Computed values

When Si dangling bond with two N and one O back bonds near the Si(001)/Si₂N₂O interface (3.5 Å into the amorphous Si2N2O from interface 1, total charge 0, reaction: Si• + HCl → Si-Cl + H) is calculated with HISS (remark: one path at one site in one model; an end point may not be fully relaxed; the products have a lower arrangement; not checked against measurements), the energy of the reaction-path end point relative to the neutral dangling bond and HCl at infinite separation is 1.25 eV.